Relaxed structures from a DFT study of cleavage through a sheet of interstitial O in the (111) plane of CoSi2 (Fm-3m); fluorite-type structure, 2.05 O per nm² or 1 per 4 primitive cells of the plane, neutral cell, cut between atomic planes 1.53 Å apart, with Si outermost on both sides

They can include metastable forms, forms that only their symmetry keeps from distorting, and reference structures, such as a clean host or a free molecule. Many lattices were held, and may come from another functional. Learned potentials proposed many of the starting structures, and made any amorphous part.

A slab (16 Co, 1 O and 32 Si atoms), relaxed in r2SCAN with the first 16 atoms held:
49
Lattice="7.5133 0 0 3.7567 6.5068 0 0 0 23.2" pbc="T T F"
Co 3.757 2.169 10.084
Co 7.514 2.169 10.084
Co 5.635 5.422 10.084
Co 9.392 5.422 10.084
Si 0 0 10.851
Si 3.757 0 10.851
Si 1.879 3.253 10.851
Si 5.635 3.253 10.851
Si 3.757 2.169 12.385
Si 7.514 2.169 12.385
Si 5.635 5.422 12.385
Si 9.392 5.422 12.385
Co 0 0 13.151
Co 3.757 0 13.151
Co 1.879 3.253 13.151
Co 5.635 3.253 13.151
Si 3.755 0 6.377
Si 7.511 0 6.384
Si 1.878 3.254 6.384
Si 5.631 3.253 6.385
Co 1.875 1.084 7.027
Co 5.634 1.084 7.027
Co 3.755 4.339 7.032
Co 7.511 4.337 7.036
Si 3.755 2.168 7.79
Si 7.512 2.168 7.787
Si 5.633 5.422 7.784
Si 9.39 5.422 7.784
Si 1.878 1.086 9.323
Si 5.635 1.086 9.323
Si 3.757 4.336 9.326
Si 7.513 4.336 9.329
Si 1.876 1.081 13.884
Si 5.639 1.081 13.883
Si 7.514 4.327 13.89
Si 3.758 4.346 13.961
Si 1.898 3.242 15.442
Si 5.62 3.242 15.441
Si 7.515 6.494 15.405
Si 3.759 6.47 15.455
Co 1.895 1.087 16.171
Co 5.623 1.087 16.17
Co 7.516 4.311 16.179
Co 3.76 4.357 16.364
Si 7.516 2.147 16.78
Si 5.713 5.476 16.826
Si 9.318 5.476 16.827
Si 3.759 2.033 17.001
O 3.763 3.298 17.993

A periodic cell of the crystal with a sheet of the guest (16 Co, 1 O and 32 Si atoms), relaxed in r2SCAN with its height free:
49
Lattice="7.5133 0 0 3.7567 6.5068 0 -3.7567 -2.1689 12.3537" pbc="T T T"
Si -0.026 0.031 0.824
Si 3.784 0.03 0.827
Si 1.875 3.341 0.838
Si 5.634 3.262 0.782
Co 1.878 1.116 1.577
Co 5.635 1.114 1.576
Co 3.767 4.368 1.557
Co 7.5 4.368 1.557
Si 3.761 2.194 2.345
Si 7.509 2.194 2.345
Si 5.634 5.446 2.342
Si 9.392 5.451 2.344
Si 1.878 1.072 3.889
Si 5.635 1.073 3.884
Si 3.762 4.326 3.874
Si 7.508 4.326 3.874
Co 3.758 2.157 4.641
Co 7.513 2.156 4.641
Co 5.635 5.412 4.645
Co 9.392 5.405 4.631
Si -0.006 -0.016 5.402
Si 3.762 -0.016 5.401
Si 1.878 3.239 5.393
Si 5.635 3.238 5.399
Si -1.878 -1.139 6.934
Si 1.877 -1.145 6.933
Si -0.005 2.116 6.936
Si 3.761 2.116 6.936
Co -0.011 -0.061 7.717
Co 3.768 -0.061 7.715
Co 1.879 3.195 7.706
Co 5.635 3.197 7.709
Si 1.881 0.963 8.436
Si 5.635 1.044 8.491
Si 3.78 4.279 8.463
Si 7.488 4.281 8.46
Si 1.848 2.975 9.848
Si 0.023 -0.004 10.024
Si 3.734 -0.005 10.025
Si 5.632 3.243 10.029
Co 1.878 1.056 10.821
Co 5.634 1.064 10.803
Co 3.838 4.319 10.824
Co 7.433 4.312 10.817
O 1.88 4.292 10.852
Si 1.881 -1.114 11.607
Si -0.027 2.123 11.603
Si 3.782 2.124 11.601
Si -1.853 -0.847 11.785
